{"compound": "cesium mercury chloride (CsHg5Cl11)", "space_group": "C2/m, no. 12", "system": "(110) facet, top layer Cl (out of HgCl), then Hg, from the bulk band edges", "method": "r2SCAN+rVV10", "E_vac − E_CBM [eV]": 4.73}
{"compound": "lithiowodginite (LiTa3O8)", "system": "Li self-interstitial (Li_i)", "method": "DD-RSH-CAM", "remark": "further charges may be stable", "photoluminescence linewidth at 300 K for recombination of a valence-band hole with the defect in charge state 0 [eV]": 0.65}
{"compound": "SrCaYBiO6(100)", "space_group": "P-1, no. 2", "system": "top layer O, then O, O and Ca2YBi, from the bulk band edges", "method": "HSE06", "E_vac − E_CBM [eV]": 3.17}
{"compound": "FeN", "space_group": "F-43m", "system": "(331) surface, ending in Fe over N and, on the other side, ending in N over Fe", "method": "r2SCAN", "γ_avg [J/m^2]": 1.75, "average of the principal surface stresses (mean of both faces, tension positive) [N/m]": 0.7}
{"compound": "silver zinc gallium sulfide (AgZn3GaS5)", "space_group": "P1, no. 1", "system": "Zn-site Ni (Ni_Zn), site 1a at 0.01 0.79 0.41", "method": "r2SCAN with HSE06 band edges", "remark": "further charges may be stable", "E_ZPL (hole capture, initial charge -1) [eV]": 1.92, "Franck–Condon shift for hole capture at charge -1 [eV]": 0.22, "average phonon energy for hole capture in charge state -1 [meV]": 28, "Huang–Rhys factor S (lower bound, hole capture, q = -1)": 7.9, "classical nonradiative hole-trapping barrier (defect charge -1 before capture) [eV]": 3.26, "E_em (radiative h⁺ capture, initial charge -1) [eV]": 1.70}
{"compound": "CaZrGeO5", "space_group": "P-1, no. 2", "system": "Ge-site Al (Al_Ge)", "method": "r2SCAN with HSE06 band edges", "(0/−1) charge transition level above the VBM [eV]": 1.33, "(0/−1) charge transition level below the CBM [eV]": 4.34}
{"compound": "ordered BeGeAs1.5P0.5(11-1)", "space_group": "C2, no. 5", "system": "top layer P, then BeGe and, on the other side, top layer BeAs, then GeAs", "method": "r2SCAN", "γ_avg [J/m^2]": 0.98, "unoccupied surface-state depth (E_c − E_ss) [eV]": 0.51, "average of the principal surface stresses (mean of both faces, tension positive) [N/m]": 0.6}
{"compound": "gallium arsenide (GaAs)", "system": "Ga-site Zn paired with a Ga antisite on the As site (Zn_Ga–Ga_As)", "method": "HSE06", "pair binding energy for (Ga_As–Zn_Ga)^+1 from Ga_As^+1 + Zn_Ga^-1 + h⁺ (energy cost of separating the pair) [eV]": 0.82, "pair binding energy for (Ga_As–Zn_Ga)^0 from Ga_As^+1 + Zn_Ga^-1 (energy cost of separating the pair) [eV]": 0.74, "pair binding energy for (Ga_As–Zn_Ga)^-1 from Ga_As^0 + Zn_Ga^-1 (energy cost of separating the pair) [eV]": 0.62, "pair binding energy for (Ga_As–Zn_Ga)^-2 from Ga_As^-1 + Zn_Ga^-1 (energy cost of separating the pair) [eV]": -0.22}